Computed values

compound  space group  method  density of states within about 0.2 eV of the Fermi level [states/eV per atom]  shear modulus (Hill average) [GPa]  Young's modulus (Hill average) [GPa]  elastic constant C11 [GPa]  elastic constant C12 [GPa]  elastic constant C13 [GPa]
Rh3Ga2Al  P4/mmm  HSE06  0.221  91.93  241.4  335.0  155.4  156.8